Task: estimate the DD-PBE0 on HSE06 geometries result for Se on a lattice site paired with a Ni interstitial in diamond cubic Si (charge +1, spin 1/2, about Cs symmetry) (remark: probably depends on the cell's size).
Answer: total spin population on the Ni atoms 0.08 electrons, total spin population on the Se atoms 0.05 electrons and total spin population on the Si atoms 0.88 electrons